With r2SCAN+rVV10, we obtain for Tl2HgBr4 (space group P4/mmm) a formation energy of -0.78 eV atom⁻¹.

Calculations on Ho2BeO3(CO3) (space group R32) with DFT (r2SCAN) yield a mean atomic volume of 12.2 Å^3/atom.